amorphous indium gallium zinc oxide with an atomic ratio of In:Ga:Zn = 2:3:1, O atom (bonded to 2 In and 1 Ga; 3.92 Å from the defect) at interstitial H (charge -1; as a hydroxyl; nearest metals Ga at 2.4 Å, Zn at 2.6 Å, In at 2.8 Å, Ga at 3.0 Å and Ga at 3.1 Å)
functional: HSE06 on r2SCAN geometries
remark: such values missed their lab check; a learned potential made the glass; metals trap two of the electrons, and in HSE06 such forms are almost never as stable as charge +1; includes a lasting rearrangement of the glass
quadrupole coupling C_Q of ¹⁷O: 6.23 MHz

amorphous ternary oxide containing indium and zinc in a mole ratio of 1 to 2, O atom (bonded to 1 In and 3 Zn at 1.90 to 2.20 Å), defect-free, quenched sample 5
functional: r2SCAN
remark: such values missed their lab check; a learned potential made the glass; the sign means little, as η is near 1
quadrupole coupling C_Q of ¹⁷O: -1.87 MHz
field-gradient asymmetry η: 1

In2O3 in the amorphous state, O atom (of a hydroxyl; neighbours In at 2.11 Å (which has 6 O), In at 2.20 Å (6 O), In at 2.33 Å (6 O); H at 0.974 Å; 0.97 Å from the defect) at interstitial H (charge +1; as a hydroxyl; nearest metals In at 2.5 Å, In at 2.6 Å, In at 2.6 Å, In at 3.0 Å and In at 3.4 Å)
functional: r2SCAN
remark: such values missed their lab check; a learned potential made the glass
quadrupole coupling C_Q of ¹⁷O: -5.83 MHz
field-gradient asymmetry η: 0.36

amorphous ternary oxide containing gallium and zinc in a mole ratio of 1 to 5, O atom (bonded to 4 Zn at 1.91 to 2.08 Å), defect-free, quenched sample 3
functional: HSE06 on r2SCAN geometries
remark: such values missed their lab check; a learned potential made the glass
quadrupole coupling C_Q of ¹⁷O: -2.75 MHz

amorphous indium gallium zinc oxide with an atomic ratio of In:Ga:Zn = 1:1:2, O atom (bonded to 1 In, 2 Ga and 1 Zn at 1.86 to 2.33 Å), defect-free, quenched sample 7
functional: HSE06 on r2SCAN geometries
remark: such values missed their lab check; a learned potential made the glass
quadrupole coupling C_Q of ¹⁷O: 3.21 MHz

amorphous ternary oxide containing indium and gallium in a mole ratio of 1 to 1, O atom (bonded to 1 In and 2 Ga at 1.88 to 2.23 Å), defect-free, quenched sample 5
functional: r2SCAN
remark: such values missed their lab check; a learned potential made the glass
quadrupole coupling C_Q of ¹⁷O: 5.05 MHz
field-gradient asymmetry η: 0.42

amorphous In-Zn oxide (In:Zn = 1:5), O atom (bonded to 1 In and 3 Zn; 3.71 Å from the defect) at interstitial H (charge -1; as H on metal; nearest metals Zn at 1.6 Å, Zn at 1.7 Å, Zn at 2.9 Å, Zn at 3.2 Å and Zn at 3.2 Å)
functional: LAK on r2SCAN geometries
remark: such values missed their lab check; a learned potential made the glass; usually not the lowest form at this charge; includes a lasting rearrangement of the glass
quadrupole coupling C_Q of ¹⁷O: 2.18 MHz

amorphous indium gallium zinc oxide with an atomic ratio of In:Ga:Zn = 1:2:1, O atom (bonded to 2 In and 1 Ga; 3.02 Å from the defect) at interstitial H (charge -1; as H on metal; nearest metals Ga at 1.7 Å, In at 2.1 Å, Zn at 3.5 Å, Ga at 3.6 Å and Ga at 3.8 Å)
functional: HSE06 on r2SCAN geometries
remark: such values missed their lab check; a learned potential made the glass; usually not the lowest form at this charge; includes a lasting rearrangement of the glass
quadrupole coupling C_Q of ¹⁷O: 5.31 MHz

amorphous ternary oxide containing indium and gallium in a mole ratio of 1 to 2, O atom (bonded to 1 In and 2 Ga; to 1 In and 3 Ga without the defect; 1.88 Å from the defect) at an O vacancy (charge +2; the missing O was bonded to 1 In and 2 Ga; nearest metals Ga at 2.0 Å, Ga at 2.3 Å, In at 2.5 Å, Ga at 2.9 Å and Ga at 3.1 Å)
functional: r2SCAN
remark: such values missed their lab check; a learned potential made the glass
quadrupole coupling C_Q of ¹⁷O: 5.42 MHz
field-gradient asymmetry η: 0.49

amorphous ternary oxide containing indium and gallium in a mole ratio of 2 to 1, O atom (bonded to 3 In and 1 Ga at 1.87 to 2.43 Å), defect-free, quenched sample 8
functional: r2SCAN
remark: such values missed their lab check; a learned potential made the glass
quadrupole coupling C_Q of ¹⁷O: -2.99 MHz
field-gradient asymmetry η: 0.36

amorphous indium gallium zinc oxide with an atomic ratio of In:Ga:Zn = 3:1:1, O atom (bonded to 3 In and 1 Zn; 3.97 Å from the defect) at an O vacancy holding one H (charge +1; as H on metal; the missing O was bonded to 3 In; nearest metals In at 2.0 Å, In at 2.1 Å, In at 2.3 Å, Zn at 2.8 Å and Ga at 3.3 Å)
functional: r2SCAN
remark: such values missed their lab check; a learned potential made the glass; includes a lasting rearrangement of the glass
quadrupole coupling C_Q of ¹⁷O: 1.50 MHz
field-gradient asymmetry η: 0.81

amorphous ternary oxide containing gallium and zinc in a mole ratio of 1 to 2, O atom (bonded to 4 Zn; 2.90 Å from the defect) at an O vacancy with one H 2.6 Å away (charge -1; as H on metal; the missing O was bonded to 4 Zn; the metals nearest to the vacant site are Zn at 1.5 Å, Zn at 1.6 Å, Zn at 1.8 Å, Zn at 2.1 Å and Zn at 3.5 Å)
functional: HSE06 on r2SCAN geometries
remark: such values missed their lab check; a learned potential made the glass; metals trap two of the electrons, and in HSE06 such forms are almost never as stable as charge +1
quadrupole coupling C_Q of ¹⁷O: 1.91 MHz

amorphous ternary oxide containing gallium and zinc in a mole ratio of 2 to 1, O atom (bonded to 3 Ga; 3.84 Å from the defect) at an O vacancy (charge 0; the missing O was bonded to 2 Ga and 1 Zn; nearest metals Ga at 1.4 Å, Ga at 1.7 Å, Zn at 2.1 Å, Ga at 3.5 Å and Ga at 3.8 Å)
functional: r2SCAN
remark: such values missed their lab check; a learned potential made the glass
quadrupole coupling C_Q of ¹⁷O: 6.10 MHz
field-gradient asymmetry η: 0.34

amorphous ternary oxide containing indium and zinc in a mole ratio of 5 to 1, O atom (bonded to 3 In at 2.05 to 2.11 Å), defect-free, quenched sample 7
functional: HSE06 on r2SCAN geometries
remark: such values missed their lab check; a learned potential made the glass
quadrupole coupling C_Q of ¹⁷O: 5.90 MHz

amorphous indium gallium zinc oxide with an atomic ratio of In:Ga:Zn = 2:1:3, O atom (bonded to 1 In and 2 Zn; 2.63 Å from the defect) at interstitial H (charge +1; as a hydroxyl; nearest metals Ga at 2.2 Å, Zn at 2.4 Å, Zn at 2.6 Å, Ga at 2.9 Å and In at 2.9 Å)
functional: HSE06 on r2SCAN geometries
remark: such values missed their lab check; a learned potential made the glass
quadrupole coupling C_Q of ¹⁷O: 5.06 MHz

amorphous indium gallium zinc oxide with an atomic ratio of In:Ga:Zn = 3:2:1, O atom (bonded to 2 In and 2 Ga; 2.64 Å from the defect) at an O vacancy holding one H (charge +1; as H on metal; the missing O was bonded to 1 In, 1 Ga and 1 Zn; nearest metals Ga at 1.8 Å, Zn at 1.9 Å, In at 2.3 Å, Ga at 3.2 Å and Ga at 3.5 Å)
functional: r2SCAN
remark: such values missed their lab check; a learned potential made the glass
quadrupole coupling C_Q of ¹⁷O: 4.35 MHz
field-gradient asymmetry η: 0.46

amorphous In-Ga-Zn oxide (In:Ga:Zn = 1:3:6), O atom (bonded to 1 In, 1 Ga and 2 Zn at 1.92 to 2.23 Å), defect-free, quenched sample 5
functional: r2SCAN
remark: such values missed their lab check; a learned potential made the glass
quadrupole coupling C_Q of ¹⁷O: 3.10 MHz
field-gradient asymmetry η: 0.50

amorphous ternary oxide containing gallium and zinc in a mole ratio of 5 to 1, O atom (bonded to 2 Ga and 2 Zn at 1.90 to 2.10 Å), defect-free, quenched sample 8
functional: HSE06 on r2SCAN geometries
remark: such values missed their lab check; a learned potential made the glass
quadrupole coupling C_Q of ¹⁷O: 2.23 MHz

amorphous InGaZnO4 (cooled at 3 K/ps), O atom (bonded to 1 In and 2 Ga; 2.94 Å from the defect) at an O vacancy (charge +2; the missing O was bonded to 1 In, 1 Ga and 1 Zn; nearest metals In at 2.1 Å, Ga at 2.4 Å, Zn at 2.7 Å, Ga at 3.6 Å and Ga at 3.7 Å)
functional: r2SCAN
remark: such values missed their lab check; a learned potential made the glass; includes a lasting rearrangement of the glass
quadrupole coupling C_Q of ¹⁷O: 5.57 MHz
field-gradient asymmetry η: 0.83

amorphous In-Ga oxide (In:Ga = 3:1), O atom (bonded to 4 In at 2.15 to 2.19 Å), defect-free, quenched sample 6
functional: HSE06 on r2SCAN geometries
remark: such values missed their lab check; a learned potential made the glass
quadrupole coupling C_Q of ¹⁷O: -2.32 MHz

amorphous Ga-Zn oxide (Ga:Zn = 1:1), O atom (bonded to 1 Ga and 2 Zn; 3.99 Å from the defect) at an O vacancy holding one H (charge +1; as H on metal; the missing O was bonded to 2 Ga and 1 Zn; nearest metals Ga at 1.8 Å, Ga at 1.9 Å, Zn at 2.6 Å, Zn at 2.9 Å and Ga at 3.3 Å)
functional: r2SCAN
remark: such values missed their lab check; a learned potential made the glass
quadrupole coupling C_Q of ¹⁷O: 5.06 MHz
field-gradient asymmetry η: 0.53

amorphous indium gallium zinc oxide with an atomic ratio of In:Ga:Zn = 1:1:4, O atom (bonded to 1 Ga and 2 Zn; 3.30 Å from the defect) at interstitial H (charge -1; as a hydroxyl; nearest metals Zn at 2.3 Å, Zn at 2.7 Å, Zn at 2.7 Å, Ga at 2.8 Å and In at 2.8 Å)
functional: LAK on r2SCAN geometries
remark: such values missed their lab check; a learned potential made the glass; metals trap two of the electrons, and in HSE06 such forms are almost never as stable as charge +1; includes a lasting rearrangement of the glass
quadrupole coupling C_Q of ¹⁷O: 4.21 MHz

amorphous ternary oxide containing indium and gallium in a mole ratio of 1 to 5, O atom (bonded to 3 Ga; 2.83 Å from the defect) at an O vacancy (charge +2; the missing O was bonded to 3 Ga; nearest metals Ga at 1.8 Å, Ga at 1.9 Å, Ga at 3.3 Å, Ga at 3.5 Å and Ga at 3.6 Å)
functional: r2SCAN
remark: such values missed their lab check; a learned potential made the glass; includes a lasting rearrangement of the glass
quadrupole coupling C_Q of ¹⁷O: 4.74 MHz
field-gradient asymmetry η: 0.57

amorphous ternary oxide containing indium and zinc in a mole ratio of 2 to 1, O atom (bonded to 3 In and 1 Zn; 3.36 Å from the defect) at interstitial H (charge +1; as a hydroxyl; nearest metals Zn at 2.5 Å, In at 2.6 Å, In at 2.6 Å, Zn at 2.7 Å and In at 2.8 Å)
functional: LAK on r2SCAN geometries
remark: such values missed their lab check; a learned potential made the glass
quadrupole coupling C_Q of ¹⁷O: -1.60 MHz